First-principles data

bixbyite diindium trioxide (#206), Se(O), charge +1, spin 1/2, about C1 symmetry, nucleus: In with 5 O at 2.09 to 2.24 Å and 1 Se at 2.90 Å, 2.9 Å from the atom with the most spin; HSE06 (remark: this charge is never the stable one; the sign means little, as η is near 1); quadrupolar coupling constant C_Q of ¹¹⁵In: 137 MHz; η_Q: 0.91